Computed values

| Formula | Symmetry | Theory | Average interband ε₂ between 800 and 2500 nm |
|---|---|---|---|
| orthorhombic ordered Pd<sub>2</sub>Sb<sub>0.5</sub>As<sub>0.5</sub> | Cmc2<sub>1</sub> | r²SCAN | 46 |
| tetragonal Al1 Pd6 Te1 | P4/mmm | r²SCAN | 39 |
| orthorhombic Ni3 Pt2 Ti3 | Pmmm | r²SCAN | 41 |
| monoclinic Ga1 Si1 Sr2 | P2<sub>1</sub>/m | r²SCAN | 8.2 |
| Mo2Ni5Ir2 | P-1 | r²SCAN | 74 |
| tetragonal Ag1 As3 Ba2 Pt4 | P-4m2 | r²SCAN | 18 |
| rhombohedral Eu2 H1 N1 | R-3m | r²SCAN | 11 |
| Hf3MnCo2 | P4/mmm | r²SCAN | 21 |
| tetragonal As1 Pd6 Zn1 | P4/mmm | r²SCAN | 46 |
| α-Ta5Si3 | I4/mcm | r²SCAN | 39 |
| monoclinic Ag2 Se6 Sn3 Y1 | C2/m | r2SCAN+rVV10 | 6.2 |
| Dy2Ir3Ge5 | Ibam | r²SCAN | 27 |
| tetragonal As1 La1 P1 Rh2 | P4/nmm | r²SCAN | 32 |
| Y2CoIrAl | Imm2 | r²SCAN | 33 |
| CaRuIn5 | P4/mmm | r²SCAN | 34 |
| orthorhombic Mn1 Si2 Ti2 | Immm | r²SCAN | 42 |
| monoclinic Bi2 Nb1 | C2/m | r2SCAN+rVV10 | 23 |
| orthorhombic B2 Ti2 Zn1 | Cmmm | r²SCAN | 23 |
| Ca2PdGe3 | Fmmm | r²SCAN | 16 |
| orthorhombic Au1 Cu3 | Pmmn | r²SCAN | 15 |
| ScZr2Bi | Cmcm | r²SCAN | 29 |
| orthorhombic Al1 Ca1 Cu2 Si1 | Imm2 | r²SCAN | 16 |
| tetragonal Co1 Mg1 Zn2 | I4/mmm | r²SCAN | 22 |
| tetragonal Al7 Au1 Ba2 | P-4m2 | r²SCAN | 29 |